Computed values

At the DFT (r2SCAN) level, YCu2 (Imma) shows a mean Y on-site force constant of 86 N/m and a mean Cu on-site force constant of 78 N/m.
According to r2SCAN+U, MgW4O12 (P1) has a mean Mg on-site force constant of 104 N/m, a mean W on-site force constant of 598 N/m and a mean O on-site force constant of 241 N/m.
At the DFT (r2SCAN) level, NbNiB (Cmcm) shows a mean Nb on-site force constant of 283 N/m, a mean Ni on-site force constant of 117 N/m and a mean B on-site force constant of 242 N/m.
According to DFT (r2SCAN), Mg2AsN3 (Cmc21) has a mean Mg on-site force constant of 175 N/m, a mean As on-site force constant of 578 N/m and a mean N on-site force constant of 294 N/m.
According to r2SCAN+rVV10, La3HfSb5 (P63/mcm) has a mean La on-site force constant of 92 N/m, a mean Hf on-site force constant of 143 N/m and a mean Sb on-site force constant of 95 N/m.
At the DFT (r2SCAN) level, RaAc2PtO5 (P4/mbm) shows a mean Ra on-site force constant of 65 N/m, a mean Pt on-site force constant of 397 N/m, a mean Ac on-site force constant of 191 N/m and a mean O on-site force constant of 140 N/m.
At the DFT (r2SCAN) level, AcTiAsO2 (Cmcm) shows a mean Ac on-site force constant of 173 N/m, a mean Ti on-site force constant of 175 N/m, a mean As on-site force constant of 120 N/m and a mean O on-site force constant of 147 N/m.
According to r2SCAN+U, Ca5FeSi6O18 (P-1) has a mean Ca on-site force constant of 141 N/m, a mean Fe on-site force constant of 139 N/m, a mean Si on-site force constant of 751 N/m and a mean O on-site force constant of 316 N/m.